Calculated properties

r2SCAN+rVV10 run on ditantalum silicide (Ta2Si) (Pnma, No. 62), Ta-site Ti (TiTa) (10-fold site), substituted fraction x = 1/16 finished: ΔE_sub = -0.41 eV
r²SCAN run on FeGe2 (I4/mcm), In substituting for Fe, 1 in 8 finished: ΔE_sub = 1.85 eV
r²SCAN run on Mn2PtNi5 (Pbam), Ga substituting for Pt, 1 in 4 finished: ΔE_sub = -0.09 eV
r2SCAN+D4 run on As2SSe2 (C2/m, No. 12), As-site Sb (SbAs) (6-fold site), substituted fraction x = 1/12 finished: ΔE_sub = -0.20 eV
r²SCAN run on MoAl5 (C2/c, No. 15), Mo-site Sb (SbMo), substituted fraction x = 1/6 finished: ΔE_sub = 4.71 eV
PBEsol run on La3BiO (R-3m, No. 166), O-site C (CO), substituted fraction x = 1/7 finished: ΔE_sub = 5.11 eV
HSE06 run on Co2AlSi2 (P-3m1), In substituting for Co, 1 in 12 finished: ΔE_sub = 3.47 eV
AM05 run on FeSi2 (Cmce), W substituting for Fe (site 2 of 2), 1 in 8 (remark: doubtful: it includes the strain energy of another functional's geometry) finished: ΔE_sub = 2.25 eV
HSE06+D3(BJ) run on Bi10Se3 (R-3m, No. 166), Se-site P (PSe) (3-fold site), substituted fraction x = 1/12 finished: ΔE_sub = 1.00 eV
SevenNet-0 (machine-learned potential) run on ordered Sr0.5Ca0.5CuAs (P-3m1, No. 164), As-site Si (SiAs), substituted fraction x = 1/8 finished: ΔE_sub = 1.33 eV
MS-PBEl run on BaMg5Al2 (Immm, No. 71), Al-site Zn (ZnAl), substituted fraction x = 1/16 (remark: doubtful: it includes the strain energy of another functional's geometry) finished: ΔE_sub = -0.04 eV
r2SCAN+SOC run on CaTiSb2 (R-3m, No. 166), Ti-site Ga (GaTi), substituted fraction x = 1/7 (remark: doubtful: it includes the strain energy of another functional's geometry) finished: ΔE_sub = 1.97 eV